Computed values

According to r2SCAN on HSE06 geometries, the Cl-Ge pair (Cl_O–Ge_Zr) in monoclinic zirconia (charge state 0, total spin 1/2, O site with CN = 3 (avg. O–Zr 2.09 Å), point group ≈ C1) (remark: this charge is never the stable one) has an integrated spin density summed over all Cl sites of 0.09 electrons, an integrated spin density summed over all Ge sites of 0.43 electrons, an integrated spin density summed over all O sites of 0.39 electrons and an integrated spin density summed over all Zr sites of 0.09 electrons.

At the HSE06 hybrid DFT level, the Cl-Mg pair (Cl_O–Mg_Ga) in β-gallium oxide (spin-1/2 center with net charge +1 and roughly C1 symmetry, on the oxygen site surrounded by 3 Ga at 1.91 Å on average and the gallium site surrounded by 6 O at 2.00 Å on average) shows an integrated spin density summed over all Cl sites of 0.00 electrons, an integrated spin density summed over all Ga sites of -0.01 electrons, an integrated spin density summed over all Mg sites of 0.00 electrons and an integrated spin density summed over all O sites of 1.02 electrons.